{"compound": "hydroxylated monoclinic HfO2(-111), with 2.3 terminal OH and 2.3 bridging OH per nm²", "system": "N atom (in C9H24HfN3; bonded to 2 C and Hf, and to Hf of the surface; one of 2 alike) of the adsorbed product of the step O-H* + Hf(NEtMe)4 → O-Hf(NEtMe)3* + HNEtMe, coverage 0.76 per nm²", "method": "r²SCAN ΔSCF on r²SCAN+rVV10 geometries", "remark": "not checked against measurements; the product may have lower forms", "change in N 1s binding energy from its value for N bonded to 2 C and one Hf in tetrakis(ethylmethylamido)hafnium(IV) vapour [eV]": 0.22, "N 1s core-level shift in the initial-state approximation, referenced to N bonded to 2 C and one Hf in the free Hf(NEtMe)4 molecule [eV]": 1.23, "ΔBE_final-state(N 1s) relative to N bonded to 2 C and Hf in TEMAHf(g) [eV]": -1.01}